## MgCrP2O7 in P-1
r²SCAN+U results
remark: the crystal is unstable
−ΔE_rxn with H2O(s): 0.49 eV per molecule

## γ-C2S
DFT-r2SCAN results
−ΔE_rxn with H2O(s): 0.13 eV per molecule
first-step mass uptake from ice: 3.7 %

## andalusite (Al2SiO5)
DFT-r2SCAN results
−ΔE_rxn with H2O(s): 0.27 eV per molecule
first-step mass uptake from ice: 11.1 %